PBEsol gives the open step along [11-2] on the (111) surface of NiSi2 (structure fluorite, unreconstructed, terrace termination whole Si-Ni-Si layer, step height one layer, vicinal plane (375), terrace width 9.5 Å, edge termination second in energy ranking in PBEsol at midway chemical potentials, minimum-coordination atom Si (5 neighbours), stoichiometric, Ni site with 5 neighbours inside 2.80 Å) an outward displacement from the bulk site (normal to the vicinal surface) of -0.20 Å, a mean change in its bond lengths from the bulk of -2.7 % and a centre of its occupied d states (relative to the Fermi level) of -2.49 eV. PBEsol predicts that a kink in the A step (close-packed, with a square microfacet) on the (111) surface of Rh (space group #225) (mean value for rhodium atoms each coordinated by 10 atoms within 3.20 Å, (15 13 23) vicinal face without reconstruction, 12.0 Å kink spacing, 8.7 Å terrace width) has an outward displacement from the bulk site (normal to the vicinal surface) of 0.04 Å, a mean change in its bond lengths from the bulk of 0.0 % and a centre of its occupied d states (relative to the Fermi level) of -2.67 eV.